Simulation summary

Pt4SiGe3 (space group Pm), +2% biaxial strain in the (001) plane by optB88-vdW => computed band gap 0.00 eV
rutile TiO2 (space group P4_2/mnm) by DFT-HSE06 => computed band gap 3.37 eV [expt.: band gap = 3.0 eV (rutile)]
SnS2, two-dimensional (2D) nanosheet, biaxial strain ε_∥ = +3% by PBE+SOC => computed band gap 1.72 eV
GeSnS4, two-dimensional (2D) nanosheet by DFT-r2SCAN => computed band gap 1.28 eV